Simulation summary

## CdGaAsSe (R3m)
HSE06 results
volume per atom: 25.7 Å³ per atom

## HfMoSn₂S₈ (C2/m), under 0.5 GPa
HSE06 results
volume per atom: 22.9 Å³ per atom

## ZrNiSi (P6̄2m)
optB86b-vdW results
volume per atom: 14.9 Å³ per atom

## SnH3Cl (Cmc21), at 4 GPa
vdW-DF-cx results
volume per atom: 14.3 Å³ per atom